First-principles data

GGA-PBE run on Au2Cu3NiSn2 (Pm) finished: lattice constant a = 5.651 Å, unit-cell parameter b = 4.432 Å, c = 5.686 Å, ρ_calc = 11.41 g/cm³, ⟨dNN⟩ = 2.686 Å, conventional-cell β = 115.9 degrees
rSCAN run on TaW2Mo3N6 (P3m1), +0.75% biaxial strain in the (11-20) plane finished: N(E) within ~0.4 eV of EF = 0.654 states/eV per atom
PET-OMat-S (machine-learned potential) run on Ba2NbO6Sn (P4/mmm) finished: V/N = 14.8 Å³ per atom
PET-OMat-S+D3(BJ) (machine-learned potential) run on Ag3K2Na3Se4 (Cm), (001) biaxial strain, ε = -2% finished: energy difference ΔE with respect to the unstrained lattice = 3.454 meV per atom, direction-averaged in-plane stress σip (positive for tension) = -1.022 GPa
PBE+U run on zirconium nitride fluoride (ZrNF) (F-43m) finished: V/N = 11.8 Å³ per atom
GFN1-xTB (tight binding) run on GeSi2 (Cm) finished: V/N = 22.8 Å³ per atom
WC run on As2CaCd2 (P-3m1), (0001) biaxial strain, ε∥ = +3%, ε⊥ = 0 (remark: doubtful: the gap is so narrow that the bands may be crossed or inverted) finished: calculated minimum direct band gap = 0.138 eV
rev-vdW-DF2 run on rhombohedral tungsten disulphide finished: G_VRH = 42.36 GPa, Young's modulus (Voigt–Reuss–Hill average) = 102.7 GPa, elastic constant C11 = 244.4 GPa, elastic constant C12 = 54.79 GPa, elastic constant C13 = 13.98 GPa [expt.: WS2 (P63/mmc): Young's modulus 302.4 GPa (monolayer)]
r²SCAN run on ordered Mg0.5Zn0.5O (P3m1), ordered, space group P3m1, 25% unlike pairs (remark: doubtful: it includes the strain energy of another functional's geometry) finished: E_f = -2.29 eV per atom
MACE-MPA-0 (machine-learned potential) run on Cd3Mn2Te5 (R-3m) (remark: not the ground state) finished: elastic constant C44 = 8.70 GPa
GGA-PBE run on N2OTi2 (Cmc21), under +2.4% shear between [100] and [001] finished: energy difference ΔE with respect to the unstrained lattice = 0.713 meV per atom, τ_shear = 0.562 GPa
r²SCAN run on ordered Pt2Ge1.5Si1.5 (P-6m2), +3% uniaxial strain parallel to [11-20] finished: calculated band-gap energy = 0.00 eV